Simulation summary

Q: What does HSE06-D3(BJ)//r²SCAN+rVV10 with a ωB97M-V cluster correction give for the etch step (*O)3Si(OH) + HF(g) + H2O(g) → (*O)3SiF + H2O(g) + H2O(g) (HF replacing OH, with H2O as the proton's relay) on amorphous SiO2 terminated with free OH groups at 1.4 per nm² (four-coordinate Si site, Si-O = 1.62/1.64/1.64/1.66 Å in the initial state, 1.62 Å bond dissociates, 1.45 nm² periodic cell) (remark: not checked against measurements; a lower adsorbed state, with the proton already passed, may exist; one patch of a glass that a learned potential made; one site of one small amorphous model; the surface is metastable, as it has a lower form)?
A: The ΔE_ads of the co-adsorbed reactant pair (negative if favorable) is -0.96 eV.

Task: estimate the DFT-LDA result for rutile-structured TiO2 with 2 aluminum substituted for titanium and 1 missing oxygen atom per 8 formula units (most stable candidate in the search, 0% biaxially strained (110) layer with monoclinic Cm symmetry) (remark: not checked against measurements).
Answer: calculated E_gap 2.1 eV

Task: estimate the r²SCAN+rVV10 result for the isolated Ru adatom on Ir(111) at an A step (square microfacet) (remark: functionals disagree on its spin).
Answer: closest Ir contact distance at the base of the step 2.52 angstrom, net Bader charge at the bottom of the step 0.35 e and absolute Hirshfeld spin moment at the foot of the step 1.84 μ_B

Q: What does CCSD(T)//ωB97X-D3(BJ) give for gaseous WFCl3 (name: trichlorofluorotungsten) (remark: not checked against measurements)?
A: The vertical ionization potential is 8.44 eV, the ionization energy (adiabatic) is 8.21 eV, the adiabatic electron affinity EA_ad is 2.34 eV and the VDE (anion) is 3.41 eV.

Task: estimate the RPBE//r²SCAN+rVV10 result for the etch step *TiF + HF(g) → *TiF-F + H (on 1 O) (HF splitting its H-F bond; once the site has reacted with 1 HF) on tetragonal SrTiO3(001) (clean, TiO2-terminated) (surface unit cell of 1.21 nm²) (remark: not checked against measurements).
Answer: adsorption energy before reaction (negative if bound) -0.40 eV

Q: What does rev-vdW-DF2 give for the CH3C(C)CHC(CH)CH3 + O → CH3C(C)CHC(C)CH3 + OH reaction with all species adsorbed on Ru(0001) (remark: not checked against measurements)?
A: The ΔE of reaction with adsorbates at infinite separation is 0.33 eV.

Task: estimate the r²SCAN+rVV10 result for polar Pca21 ZrO2 containing 6.25 La atoms per 100 cation sites and 1.56 compensating vacancies per 100 O sites (dopants successively filling adjacent cation sheets normal to [001]) (σ = 0, Zr30La2O63 supercell) (remark: not checked against measurements).
Answer: a-axis lattice parameter 5.285 angstrom, unit-cell parameter b 5.101 angstrom and unit-cell parameter c 5.123 angstrom

Q: What does DFT (PBEsol) give for Zn/Si co-substituted wurtzite Al0.67Sc0.33N with cation-site fractions of 4.17% Zn and 4.17% Si (zero stress, single Al28Sc16Si2Zn2N48 SQS, monodomain state) (remark: not checked against measurements)?
A: The e33 piezoelectric coefficient is 2.64 C/m2, the e31 piezoelectric coefficient is -0.74 C/m2, the e15 piezoelectric coefficient is -0.27 C/m2 and the piezoelectric stress constant e31,f of a clamped thin film is -2.61 C/m2.

Q: What does r²SCAN ΔSCF on r²SCAN+rVV10 geometries give for a Si atom (in C3H9Si; bonded to 3 C, and to O of the surface) of reacted SiMe3Cl (split into C3H9Si (on O) and Cl (on Zr)) on bare monoclinic ZrO2(-111) (coverage 0.75 per nm²) (remark: its lab check passed, but had no case like this; other products may be lower)?
A: The silicon 2p3/2 ionisation energy referred to the adsorbate-free surface's vacuum level after calibration against a single measured line is 105.87 eV.

Task: estimate the PBE0-D3(BJ)//ωB97X-D3(BJ) result for the gas-phase ion-pair formation e⁻ + ZrCpF → ZrCp⁺ + F⁻ + e⁻ (remark: not checked against measurements).
Answer: 0 K thermochemical limit for the reaction 8.96 eV

Q: What does LAK on r²SCAN geometries give for a Ga atom (bonded to 4 O; 3.69 Å from the defect) at an O vacancy holding one H (charge +1; as H on metal; the missing O was bonded to 3 Ga; nearest metals Ga at 1.8 Å, Ga at 2.0 Å, Ga at 2.3 Å, Ga at 3.3 Å and Zn at 3.4 Å) in amorphous gallium zinc oxide with an atomic Ga:Zn ratio of 2:1 (remark: such values missed their lab check; a learned potential made the glass)?
A: The nuclear quadrupole coupling constant C_Q of ⁷¹Ga is -10.6 MHz.

Q: What does rev-vdW-DF2 with HSE06 band edges give for Gd on Y's site in cubic Y2O3 in Ia-3 (on the 24d site with 6 O neighbours at a mean 2.28 Å, with the pure elements as reservoirs) (remark: the guest's 4f shell is frozen; not checked against measurements)?
A: The ΔHf (EF = E_VBM + Eg/2) is 0.40 eV and the equilibrium charge state for a mid-gap Fermi level is 0.00 e.